DFT results

tetragonal Li3CuO3 (space group #136) (+1.5% biaxial strain in the (001) plane) was studied in DFT (PBE), where its out-of-plane strain normal to (001) equals -1.281 %.
tetragonal BaZnCd2O4 (space group #123) was studied in DFT (PBEsol), where its average volume per atom equals 15 Å³ per atom.
Within rSCAN, tetragonal WTiO4 (space group #119) is found to have a DOS within ~0.2 eV of E_F of 0.303 states/eV per atom.
cubic YCd3 (space group #225) was studied in PW91, where its lowest zone-center optical phonon frequency (negative if imaginary) equals 91.07 cm-1.
trigonal ScInBN3 (space group #164) was studied in PET-OMAD-S (machine-learned potential), where its average volume per atom equals 10 Å³ per atom.
Within HSE06@PBE, trigonal ZrSi3O8 (space group #143) is found to have a theoretical lowest direct band-gap energy E_dir of 6.833 eV.
FeB-type TiSi (space group Pnma) (+1% uniaxial strain along [001]) was studied in PET-OMat-S (machine-learned potential), where its lowest zone-center optical phonon frequency (negative if imaginary) equals 162.0 cm-1.
trigonal Al4Se3S (space group #156) was studied in rev-vdW-DF2, where its theoretical lowest direct band-gap energy E_dir equals 2.034 eV.
orthorhombic GaVS4 (space group #65) (at 2.5 GPa) was studied in DFT (PBEsol), where its average volume per atom equals 18 Å³ per atom.
Within DFT-LDA, O1-NiO2 (+0.75% biaxial strain in the (0001) plane) is found to have a lowest zone-center optical phonon frequency (negative if imaginary) of 504.6 cm-1.
Within MS2, trigonal Ga3AsSb2 (space group #156) (+1% biaxial strain in the (0001) plane) (remark: doubtful) is found to have a DOS within ~0.2 eV of E_F of 0.024 states/eV per atom.
Within DFT (PBEsol), a sheet of Sb2SeTe2 (+1.5% uniaxial strain along a shortest lattice vector, other dimensions held) is found to have an average electron effective mass of 0.10 m0.
A sheet of GaS (+3.6% biaxial strain in its plane) was studied in DFT (PBEsol) (remark: without LO-TO splitting), where its highest Γ-point phonon frequency equals 338 cm-1.
rhombohedral V3MoO6 (space group #146) (on the lattice of Nb3MoO6) was studied in DFT (PBEsol) (remark: doubtful), where its DOS within ~0.2 eV of E_F equals 0.351 states/eV per atom, its DOS spin polarization near E_F equals 51.33 % and its largest on-site spin moment equals 1.319 Bohr magnetons.
Within vdW-DF-cx, tetragonal YNi2B2C (space group #139) (+1% biaxial strain in the (001) plane) is found to have a theoretical energy band gap of 0.0 eV. In the lab, unstrained YNi2B2C (I4/mmm) shows a band gap of 0 eV (a metal, no gap).
Within r2SCAN meta-GGA, MgZnSiGeO6 (space group R3) (-3% biaxial strain in the (0001) plane) is found to have an average electron effective mass of 0.36 m0.
Within WC, monoclinic YScInN3 (space group #12) (at 4 GPa) is found to have an average electron effective mass of 0.39 m0.
tetragonal Al5PAs4 (space group #119) (on the lattice of Ga5PAs4) was studied in LAK (remark: doubtful), where its average electron effective mass equals 0.38 m0.
CoSb2 (space group Pnnm) (-3% biaxial strain in the (010) plane, other dimensions held) was studied in DFT (PBEsol), where its DOS within ~0.2 eV of E_F equals 0.270 states/eV per atom, its E_strain equals 33.93 meV atom⁻¹ and its average in-plane normal stress (+ tensile, − compressive) equals -9.874 GPa.
monoclinic WMo3 (space group #12) (Immm order) was studied in DFT (PBEsol), where its crystal density equals 12.72 g/cc and its average nearest-neighbor distance equals 2.711 Å.
Within DFT (PBEsol), hexagonal SnGe (space group #186) (+2.4% uniaxial strain along [0001], other dimensions held) is found to have a lowest zone-center optical phonon frequency (negative if imaginary) of 39.71 cm-1.
Within DFT (PBEsol), rhombohedral PbSn (space group #166) is found to have an average volume per atom of 28 Å³ per atom.
rhombohedral Co3Cu3Sn2 (space group #166) was studied in DFT (PBEsol), where its DOS within ~0.2 eV of E_F equals 0.700 states/eV per atom, its DOS spin polarization near E_F equals -44.77 % and its largest on-site spin moment equals 1.482 Bohr magnetons.
VSi5C6 (space group P-4m2) (+2.25% uniaxial strain along [001]) was studied in PET-OMAD-S (machine-learned potential), where its average volume per atom equals 11 Å³ per atom.
Within PET-OMat-S (machine-learned potential), FePO3 (space group R3m) (-1.5% biaxial strain in the (0001) plane) is found to have an E_strain of 4.330 meV atom⁻¹ and an average in-plane normal stress (+ tensile, − compressive) of -3.435 GPa.
Within RPBE+D3, tetragonal Mg2SSe (space group #115) is found to have a theoretical energy band gap of 3.1 eV.
tetragonal Ni4SiGe3 (space group #107) was studied in r2SCAN meta-GGA (remark: doubtful: it includes the strain energy of another functional's geometry), where its ΔH_f equals -0.2 eV atom⁻¹.
rhombohedral MnAl2TiO6 (space group #146) (on the lattice of MnNi2TiO6) was studied in DFT (PBE), where its net magnetic moment μ equals 0.5 μ_B/atom.
Within PBE+D3(BJ), monoclinic SnPtS4 (space group #10) (+1% biaxial strain in the (100) plane) is found to have an average volume per atom of 20 Å³ per atom.
orthorhombic W2MoSi6 (space group #21) (+1.6% biaxial strain in the (001) plane) was studied in DFT (PBE), where its average volume per atom equals 14 Å³ per atom.
Within DFT-LDA, zinc-blende SiSn is found to have a total-energy difference E − E_C222 of -169.1 meV atom⁻¹.
orthorhombic NaZnVO4 (space group #63) was studied in PBE+U, where its unit-cell parameter a equals 5.785 Å, its b equals 8.790 Å and its lattice parameter c equals 6.960 Å.